Crystal, Method, Result
monolayer Rh/Ir(111) surface with adsorbed oxygen, "r2SCAN (our DFT code, free layers: 2, k points: 12, layers: 4)", O adsorption energy from 1/2 to 1 ML -1.03 eV
chemisorbed oxygen on Pt(111) with +2% lattice strain, "BEEF-vdW (Quantum ESPRESSO, free layers: 2, k points: 12, layers: 4)", O adsorption energy from 1/2 to 1 ML 0.26 eV
oxygen adsorbed on +2%-strained Re(0001) with a subsurface Tc layer, the mean of r2SCAN and BEEF-vdW, O adsorption energy from 1/2 to 1 ML -3.04 eV; energy of swapping the top two layers under oxygen -0.21 eV/atom
oxygen on a monolayer of Pt on Pd(111) at +7% strain, the mean of r2SCAN and BEEF-vdW, O adsorption energy from 1/2 to 1 ML -0.2 eV; energy of swapping the top two layers under oxygen -0.036 eV/atom